DFT results

trigonal ZrSn₂SSe₅ in #156 was studied in PBE+D3(BJ), where its hole eff. mass (directional harmonic avg.) equals 0.545 m0. Sr2ZrRuO6 in I4/m (-4.5% biaxial strain in the (001) plane, other dimensions held) was studied in r²SCAN+rVV10, where its spin polarization around the Fermi energy equals -100 % and its maximum local spin moment equals 1.438 Bohr magnetons. tetragonal MgPbSn₂O₆ in #123 was studied in PBE, where its atomic volume equals 13.8 A^3/atom. Within PBE+D3, hexagonal InGaS₂ in #187 is found to have a lowest ω_opt(Γ) (< 0 if imaginary) of 23.46 cm⁻¹. orthorhombic Ba₂ScTaO₆ in #25 (ε_[100] = -1.5%, uniaxial) was studied in rSCAN (remark: doubtful), where its hole eff. mass (directional harmonic avg.) equals 1.636 m0. rhombohedral AlLaFe₂O₆ in #146 was studied in PET-OMat-S (machine-learned potential), where its Voigt–Reuss–Hill shear modulus equals 66.15 GPa, its Hill Young's modulus EH equals 173.8 GPa, its C11 equals 281.1 GPa, its C12 equals 122.8 GPa, its C13 equals 91.83 GPa and its C33 equals 235.6 GPa. Within r2SCAN, a free-standing 2D crystal of SnGeS₂ (remark: doubtful) is found to have an E_vac − E_CBM of 3.59 eV. Within r2SCAN, GeSi5N8 in I-4 is found to have a lattice constant a of 6.489 Å, a unit-cell edge length c of 6.532 Å, a density of 3.925 g/cc, a mean nearest-neighbor separation of 1.746 Å, a minimum first-shell coordination distance d_min of N of 1.728 Å and a largest N–ligand distance in the first coordination shell of 1.831 Å. Within r2SCAN, a free-standing 2D crystal of ScTeCl (+3.6% in-plane uniaxial strain perpendicular to the shortest lattice vector) is found to have an ionisation energy of 7.27 eV. Within GLLB-SC, monoclinic GaAlN₂ in #8 is found to have a hole eff. mass (directional harmonic avg.) of 0.579 m0. Within r2SCAN, TiTaNb3Ru5 in Pm is found to have an atomic volume of 15.5 A^3/atom. Within PBEsol, CuAu-ordered CuInS₂ (ε = +2% along [100], all other strain components zero) is found to have a mean nearest-neighbor separation of 2.351 Å, a minimum first-shell coordination distance d_min of Cu of 2.299 Å and a largest Cu–ligand distance in the first coordination shell of 2.309 Å. Within PBE, tetragonal KLaZr₂O₆ in #121 is found to have a theoretical band gap of 3.68 eV. Within PBE, tetragonal Ba₂TiRuO₆ in #123 is found to have an atomic volume of 13.1 A^3/atom. ZrSnAs2I2 in P2/m (+3% biaxial strain in the (100) plane) was studied in optB86b-vdW, where its electronic density of states near the Fermi level (within about 0.2 eV) equals 0.618 states/eV per atom. PbGe4Se3Te2 in R3m was studied in optB88-vdW, where its atomic volume equals 28.0 A^3/atom. Within PBEsol, hexagonal Ni₂Si is found to have a lattice constant a of 3.870 Å, a unit-cell edge length c of 4.914 Å, a density of 7.579 g/cc and a mean nearest-neighbor separation of 2.309 Å. As measured, Ni2Si (P63/mmc) has a = 3.805, c = 4.89 Å (Ni2In type, high-temperature θ form) and a density of 7.88 g/cm³ (θ, hexagonal, X-ray). Within PBE0@PBE, cubic RbMoIn₂F₆ in #225 is found to have a magnetic moment of 0.30 Bohr magnetons per atom. Pb2FeBiO6 in Fm-3m (at 4 GPa) was studied in PET-OMat-S (machine-learned potential), where its atomic volume equals 13.7 A^3/atom. trigonal Ag₂PbGeO₄ in #164 (pressurized to 4 GPa) was studied in WC, where its electronic density of states near the Fermi level (within about 0.2 eV) equals 0.347 states/eV per atom. Within GW (G0W0@PBE), orthorhombic SiO₂ in #20 (ε = +3% along [001], all other strain components zero) is found to have a theoretical band gap of 8.68 eV. Experiment gives unstrained SiO2 (phase not stated) a band gap of 9.0 eV (300 K). Within PBEsol, rhombohedral InAlO₃ in #155 (remark: doubtful: it includes the strain energy of another functional's geometry) is found to have a ΔHf of -2.29 eV/atom. KY2AgO4 in C2/m was studied in HSE06@PBE, where its theoretical min. direct gap equals 4.179 eV. Within LDA, monoclinic Sn₂S₃Se in #8 (pressurized to 3 GPa) is found to have an atomic volume of 20.9 A^3/atom.